Within r2SCAN+rVV10, BP on WSSe in AbA Ac stacking, WSSe ordered Se-W-S from the bottom (sites labeled bottom to top, uppercase for anions and lowercase for cations, strained to the same lattice parameter) (remark: not checked against measurements) is found to have an E − E(AbA Ba) of 27.04 meV per unit cell, an interlayer spacing d (between the facing atomic planes) of 3.771 Å and a potential step (top vacuum minus bottom vacuum) of -642.5 mV.